DFT results

SiH2CH3* → SiHCH3* + H* on Cu(111) by RPBE//rev-vdW-DF2 (remark: not checked against measurements) → reaction energy with each species adsorbed separately 0.06 eV